Simulation summary

Ba2Ag5Ge3 [P-4m2] was studied in r2SCAN, where its E_form equals -0.25 eV per atom.
Within r2SCAN+U, VWO4 [Pbcn] is found to have a partial DOS of V 3d states at EF per eV and V atom of 0.14, a partial DOS of W 5d states at EF per eV and W atom of 0.11 and a partial DOS of O 2p states at EF per eV and O atom of 0.023.
La6SiP2S3 [C2/m] was studied in r2SCAN+rVV10, where its average volume per atom equals 27.0 A^3/atom.
Within r2SCAN, Al3Hf2Zr2 [P6/mmm, no. 191] is found to have an E_form of -0.49 eV per atom.
Within r2SCAN, CaLaCu3 [Cmcm] is found to have a R at λ = 450 nm of 47 %, a R at λ = 550 nm of 60 %, a R at λ = 633 nm of 71 % and a R at λ = 650 nm of 72 %.
Within r2SCAN, Y5ON4 [Immm] is found to have a density of states at the Fermi level of 0.14 per eV per atom.
Ce2P6PuTh3 [C2/m, no. 12] was studied in r2SCAN, where its μ_Ce equals -0.90 μ_B and its μ_Pu equals 4.89 μ_B.
CeAg2UO2Te2 [P4mm] was studied in HSE06, where its computed smallest direct gap equals 0.96 eV.
Within r2SCAN, GeNbTi [I4/mmm, no. 139] is found to have an Im ε_inter at ħω = 0.5 eV of 58, an Im ε_inter at ħω = 0.75 eV of 51, an Im ε_inter at ħω = 1 eV of 40, an Im ε_inter at ħω = 1.25 eV of 32, an Im ε_inter at ħω = 1.5 eV of 32 and an Im ε_inter at ħω = 2 eV of 20.
Within r2SCAN, Zr3Zn4Al2 [C2/m] is found to have an elastic modulus c11 of 243 GPa, an elastic modulus c12 of 63.7 GPa, an elastic modulus c13 of 39.6 GPa, an elastic modulus c22 of 233 GPa, an elastic modulus c23 of 63.3 GPa and an elastic modulus c33 of 237 GPa.
Within r2SCAN, Sr2Pt2Ga [C2/c] is found to have a free-carrier plasma frequency of 2.15 eV, a Fermi-surface rms average of vF of 4.14 ×10⁵ m/s, a ρ0 × λ of 51.4 ×10⁻¹⁶ Ω m², a lowest plasma frequency ωp of 1.66 eV, a maximum plasma frequency of 2.76 eV and a best-axis ρλ of 34.5 ×10⁻¹⁶ Ω m².
The 99Ru Mössbauer spectrum of NbRuRhAu [Pmmm] was studied in r2SCAN, where its isomer shift (IS) at the Ru site relative to Ru metal equals -0.26 mm/s, its Ru Mössbauer quadrupole coupling constant e²qQ equals -0.30 mm/s, its Vzz at the Ru nucleus equals -3.86 ×10²¹ V/m² and its ηQ(Ru) equals 0.66.